Task: estimate the HSE06 ΔSCF result for a Si atom (bonded to 3 Si at 2.34 to 2.35 Å; 0.0 Å from the defect's centre; 0.7 Å into the Si from the interface) at a Si dangling bond (backed by three Si, a model of the Pb1 centre) (charge -1; 0.7 Å into the Si from the interface) in a stack of (001)Si/SiO2 structure (model no. 3) (remark: atoms' shifts narrowly missed their lab check; one small model of the interface; the frozen core made Si's shifts 12% too large in test molecules).
Answer: Si 2p core-level shift relative to the same atom in the defect-free structure -1.66 eV